Calculated properties

[DFT (LDA)] ZrVSi2O7 (C2): largest on-site spin moment = 2.514 Bohr magnetons
[GFN1-xTB (tight binding)] ZrTi3S8 (R-3m): incompressibility = 29 GPa